First-principles data

Calculations on a (110)-oriented tetragonal Ta5Mo4 surface (space group I4/mmm) (film 20.4 angstroms in thickness) with DFT (PBEsol) yield a density of states N(E) averaged over approximately EF ± 0.2 eV of 0.746 states/eV per atom.

Calculations on Ge_Ga in trigonal InGaPSb (space group P3m1) (11.1% Ge-doped) with DFT (PBEsol) yield a calculated E_LUMO − E_HOMO of 0.000 eV.